| Crystal | Symmetry | System | Theory | Remark | ⁹¹Zr isotropic hyperfine coupling constant [MHz] |
|---|---|---|---|---|---|
| monoclinic zirconium dioxide | - | F_O-Hf_Zr pair, charge 0, spin 1/2, on the O site with 3 Zr at a mean 2.09 Å, about C1 symmetry, nucleus: Zr with 7 O at 2.04 to 2.28 Å, 3.37 Å from the atom with the most spin | PBEsol on HSE06 geometries | hardly checked against measurements for such a metal; much of the isotropic part may be the PAW potential's error; the isotropic part is numerically unsure by about 3 MHz; the orbital term is left out, and may be large; the isotropic part lacks core polarization | 6.67 |
| HZO (HfZrO4) | Pc, monoclinic | F_O-Si_Hf pair, polar orthorhombic phase, Hf and Zr in alternate (001) planes, charge 0, spin 1/2, on the O site with 2 Hf and 1 Zr at a mean 2.11 Å, about C1 symmetry, nucleus: Zr with 7 O at 2.10 to 2.29 Å, 3.3 Å from the atom with the most spin | r2SCAN on HSE06 geometries | this charge is never the stable one; the isotropic part is numerically unsure by about 3 MHz; the isotropic part lacks core polarization; in a test radical the isotropic part was over 25% off the all-electron value | -5.57 |
| ZrSiO4 | I41/amd | P on Si's site next to a vacancy of Si, charge 0, spin 1/2, about Cs symmetry, nucleus: Zr with 8 O at 2.11 to 2.26 Å, 2.15 Å from the atom with the most spin | DD-PBE0 on HSE06 geometries | the isotropic part is numerically unsure by about 3 MHz; the isotropic part lacks core polarization | 5.10 |